PBEsol run on WMo₃Zr₂O₁₆ in P1, #1 finished: mean electron mass = 1.84 m_e
r2SCAN+rVV10+SOC run on C₇H₅IO₂ in P2₁, #4, 4.5 GPa (remark: doubtful) finished: mean electron mass = 1.76 m_e
r2SCAN run on ZnGeO₃ ilmenite, strained +3% in shear between [11̄00] and [0001] finished: mean electron mass = 0.25 m_e
TASK run on wurtzite MgTe, strained +5.4% in shear between [11̄00] and [112̄0] finished: mean electron mass = 0.39 m_e
r2SCAN run on Bi₂Se₃ in P31c, #159, +2% isotropic strain within the (101̄0) plane finished: mean electron mass = 0.27 m_e; vs experiment: unstrained Bi2Se3 (R-3m): electron mass 0.155 m_e
r2SCAN+D3(BJ) run on GeBr₄ in I4̄2m, #121, 3 GPa finished: mean electron mass = 0.81 m_e
PBEsol run on ordered Sn₀.₁₂₅Ge₀.₁₂₅Si₀.₇₅ in I4̄, #82, +2.4% biaxial strain parallel to (100), zero out-of-plane strain finished: mean electron mass = 0.27 m_e
mTASK run on NbTaSr₂N₂O₄ in P4cc, #103, 2.5 GPa finished: mean electron mass = 0.59 m_e
r2SCAN+D3(BJ)-ATM run on C₆H₃F₃ in C2/c, #15, 2 GPa finished: mean electron mass = 2.74 m_e
r2SCAN run on Ca₂Sr₂SiGe in Imma, #74 finished: mean electron mass = 0.38 m_e
r2SCAN run on In2Ga3Al2P7 in R3m (remark: doubtful) finished: mean electron mass = 0.38 m_e
r2SCAN+D3(BJ) run on Si₆H₂₂N₂O₆P₂ in P2₁/c, #14 (remark: doubtful) finished: mean electron mass = 2.11 m_e
r2SCAN run on La2Y3ScO9 in P3m1 finished: mean electron mass = 1.70 m_e
r2SCAN run on CsRbPdSi2 in P3m1 finished: mean electron mass = 0.36 m_e
SG4 run on C₃H₉IPb in P2₁/m, #11 (remark: doubtful) finished: mean electron mass = 0.77 m_e
r2SCAN+D3(BJ) run on C₆H₁₀INO₂ in P1̄, #2, 8 GPa (remark: doubtful) finished: mean electron mass = 3.72 m_e
r2SCAN+rVV10 run on C₂Cl₂FNS in P2₁2₁2₁, #19, +3.6% isotropic strain within the (001) plane finished: mean electron mass = 2.66 m_e
r2SCAN run on SnGe₅SeTe₅ in Pm, #6 (remark: doubtful) finished: mean electron mass = 0.22 m_e
r2SCAN run on NaPuCO5 in P63/mmc, +1.2% biaxial strain in the (11-20) plane (remark: doubtful) finished: mean electron mass = 4.99 m_e
LAK run on AlInIr₂Ti₂Mg₂ in P4̄m2, #115, +1% isotropic strain within the (001) plane (remark: doubtful) finished: mean electron mass = 1.87 m_e
r2SCAN run on K₂TeBr₄I₂ in C2/m, #12 finished: mean electron mass = 0.60 m_e
HSE06+D3(BJ) run on C₁₀H₁₀F₄N₂Pt in C2/m, #12 finished: mean electron mass = 1.36 m_e
r2SCAN+rVV10 run on C₂H₈CdN₂O₄Te₂ in P2₁/c, #14, 8 GPa finished: mean electron mass = 1.14 m_e
PBEsol run on Ba₄N₂HCl in R3̄m, #166 finished: mean electron mass = 0.72 m_e
PBEsol run on CaF₂ in Pnma, #62 finished: mean electron mass = 0.54 m_e
HSE06 run on beta-tridymite SiO2 in P63/mmc, +1.2% shear strain between [1-100] and [0001] finished: mean electron mass = 0.60 m_e; vs experiment: SiO2 (amorphous): electron mass 0.5 m_e (film, tunnelling effective mass, thermally grown thin oxide, Fowler-Nordheim tunnelling)
LAK run on ordered Cs₀.₅K₀.₅O in C2/c, #15 finished: mean electron mass = 1.01 m_e
r2SCAN run on Zn₃Hg₂MgSe₆ in Pmm2, #25 finished: mean electron mass = 0.09 m_e
LDA run on MgRbP in P4/nmm, #129 finished: mean electron mass = 0.24 m_e
PBEsol run on ZrAl₂SrO₆ in R32, #155 finished: mean electron mass = 1.79 m_e
vdW-DF-C09 run on β-V2O5 in P21/m, -1% biaxial strain in the (001) plane (remark: doubtful) finished: mean electron mass = 0.96 m_e
rev-vdW-DF2 run on SbAs₃Se₆ in P2₁/m, #11, uniaxially strained by +1.6% along [100], zero transverse strain finished: mean electron mass = 0.19 m_e